First-principles data

Task: estimate the r2SCAN+SOC result for the point defect C_N (site 3 of 3) in hexagonal ordered Ta0.2Nb0.8N [P-6m2] (dopant: C, 20%).
Answer: density of states within about 0.4 eV of the Fermi level 0.305 states/eV per atom

Task: estimate the PBEsol result for trigonal CdZn5O6 [P3m1].
Answer: lattice constant a 3.269 Å and lattice constant c 16.09 Å

Q: What does PET-OMat-S (machine-learned potential) give for an orthorhombic Hf3P2(010) slab [Pnma] (thickness t = 7.1 Å)?
A: The surface energy is 1.92 J/m2.

Task: estimate the SevenNet-0 (machine-learned potential) result for a 2D sheet of ZrTiTe2Se2.
Answer: formation energy -1.02 eV/atom

Q: What does r2SCAN give for a (110) slab of lithium fluoride (LiF) (thickness t = 4.3 Å)?
A: The surface energy is 0.99 J/m2.
As measured, LiF (Fm-3m) has a surface energy of 0.34 J/m² (experimental).

Task: estimate the SevenNet-0 (machine-learned potential) result for the neutral point defect O_i in rhombohedral Mg2InGa3O8 [R-3m] (28-site supercell, all Δμ = 0 relative to the elemental phases).
Answer: formation energy 1.87 eV

Task: estimate the LDA result for monoclinic VSn4S10 [C2/m] (remark: doubtful: it includes the strain energy of another functional's geometry).
Answer: formation energy -0.58 eV/atom

Task: estimate the PBE+D3 result for a (001) slab of cubic potassium fluoride (KF) [Fm-3m] (thickness t = 10.8 Å).
Answer: ionization energy 5.90 eV
Experiment gives KF (Fm-3m) an ionisation energy of 10.44 eV (photoelectric threshold).

Q: What does PBEsol give for a hexagonal RhCo(11-20) slab [P-6m2] (thickness t = 9.3 Å) (remark: doubtful: it includes the strain energy of another functional's geometry)?
A: The surface energy is 2.71 J/m2.

Task: estimate the MS2 result for the point defect Ga_Cd in rhombohedral ordered Mg0.5Cd0.5S [R-3m] (1 of 7 replaced) (remark: doubtful: it includes the strain energy of another functional's geometry).
Answer: substitution energy 0.91 eV

Task: estimate the PBE result for Hg2SSe [P63mc].
Answer: formation energy -0.21 eV/atom

Q: What does PBEsol give for a tetragonal ordered ZnS0.2Se0.8(100) slab [I-4m2] (thickness t = 4.0 Å)?
A: The mean distance to the nearest neighbour is 2.331 Å, the distance between the film's outermost nuclei is 2.690 Å and the shortest distance between two atoms is 2.233 Å.

Task: estimate the r2SCAN+SOC result for a (111) slab of cubic indium (In) [Im-3m] (thickness t = 6.6 Å).
Answer: calculated band gap 0.00 eV
As measured, bulk In (phase not stated) has a band gap of 0 eV (a metal, no gap).

Q: What does PET-MAD-S 1.6 (machine-learned potential) give for a delafossite silver aluminate(11-20) slab [R-3m] (thickness t = 4.4 Å)?
A: The surface energy is 1.51 J/m2.

Q: What does PBE give for the neutral point defect V_Sn in monoclinic Ag3Cu3AlSn [Pm] (cell size N_atoms = 32)?
A: The density of states within about 0.4 eV of the Fermi level is 0.320 states/eV per atom.

Q: What does MACE-MPA-0 (machine-learned potential) give for orthorhombic ScTaB4 [Pmmm]?
A: The bulk modulus is 259 GPa.

Q: What does HSE06@PBE give for a tetragonal LaSiGeTaO8(100) slab [I-4m2] (thickness t = 10.4 Å)?
A: The calculated band gap is 4.43 eV.

Task: estimate the r2SCAN result for monoclinic ordered NbAs0.75P0.25 [C2].
Answer: lattice constant a 4.847 Å, lattice constant b 11.68 Å and lattice constant c 4.847 Å

Task: estimate the PBEsol result for the neutral point defect Sn_i in orthorhombic ordered Si0.5Ge0.25Sn0.25 [Pmm2] (cell size N_atoms = 32).
Answer: largest shift of a host atom 2.323 Å

Q: What does SevenNet-0+D3(BJ) (machine-learned potential) give for orthorhombic BaSrTiSnO6 [Pmmm]?
A: The formation energy is -2.80 eV/atom.

Q: What does PBEsol give for rhombohedral RbSmS2 [R-3m]?
A: The density of states within about 0.2 eV of the Fermi level is 1.976 states/eV per atom, the mean Fermi velocity is 0.577 10⁵ m/s, the spin polarisation near the Fermi level is 100 % and the largest spin moment on one atom is 5.156 μB.

Q: What does PBE give for a rhombohedral ordered In0.4Al0.6As(11-20) slab [R3m] (thickness t = 6.2 Å)?
A: The ionization energy is 5.06 eV.

Task: estimate the HSE06@PBE result for tetragonal KNaMg2F6 [P4/mmm].
Answer: calculated widest gap near the Fermi level 8.786 eV and calculated gap between filled and empty levels 8.786 eV

Q: What does PBE give for the neutral point defect Se_Nb in a sheet of niobium diselenide (NbSe2) (cell size N_atoms = 36)?
A: The density of states within about 0.4 eV of the Fermi level is 0.505 states/eV per atom.